r²SCAN gives Ti on Hf's site in HfO2 (Pca21) a shortest Ti–O bond length, q = -1 of 2.02 Å, a Ti displacement from the ideal lattice site, charge state -1 of 0.06 Å, a shortest Ti–O bond length, q = -2 of 2.14 Å and a Ti displacement from the ideal lattice site, charge state -2 of 0.07 Å.